First-principles data

1. monoclinic Cu(IO3)2·2H2O (P21/c, monoclinic): HSE06 calculated band gap of the monolayer 3.99 eV
2. triclinic C24H16Cd2N18 (P-1, triclinic): HSE06 calculated band gap of the monolayer 2.60 eV
3. monoclinic BiIBr4 (C2/c, monoclinic): r2SCAN+rVV10 calculated band gap of the monolayer 2.33 eV, calculated energy gap of an isolated layer including spin–orbit effects 1.61 eV
4. trigonal La2GeAt2 (P-3m1, trigonal): HSE06 calculated band gap of the monolayer 0.71 eV
5. monoclinic CoTa2S6 (C2/m, monoclinic): HSE06 calculated band gap of the monolayer 0.47 eV
6. rhombohedral Bi2Sn3Se6 (R-3m, rhombohedral): r2SCAN+rVV10 calculated band gap of the monolayer 0.35 eV, calculated Eg,dir (monolayer) 0.48 eV, calculated energy gap of an isolated layer including spin–orbit effects 0.14 eV
7. trigonal Cs2Sn(NH2)6 (P-3, trigonal): HSE06 calculated band gap of the monolayer 3.68 eV
8. triclinic C16H22Fe3N2O20P4 (P-1, triclinic): HSE06 calculated band gap of the monolayer 1.52 eV
9. rhombohedral TaBSe (R-3m, rhombohedral): r2SCAN+rVV10 calculated band gap of the monolayer 0.00 eV
10. monoclinic AgAlP2Se6 (C2, monoclinic): HSE06 calculated band gap of the monolayer 2.49 eV
11. monoclinic GdIrBr6 (C2, monoclinic): HSE06 calculated band gap of the monolayer 3.51 eV
12. monoclinic C5H3ClCuNS (P21/c, monoclinic): HSE06 calculated band gap of the monolayer 2.31 eV
13. triclinic CaPS4 (P-1, triclinic): HSE06 calculated band gap of the monolayer 3.56 eV
14. monoclinic C4H5CdN2O4P (P21/c, monoclinic): HSE06 calculated band gap of the monolayer 4.39 eV
15. orthorhombic Te2Se (Pnnm, orthorhombic): HSE06 calculated band gap of the monolayer 1.17 eV
16. monoclinic NpGeBr6 (C2/m, monoclinic): HSE06 calculated band gap of the monolayer 2.06 eV